Simulation summary

Compound, Space group, System, Theory, Computed band gap [eV]
Mg3Y4Ga, P4/mmm, biaxially strained by +4.5% in the (001) plane, HSE06, 0.00
CaSc2FeO6, R-3, -, HSE06, 3.01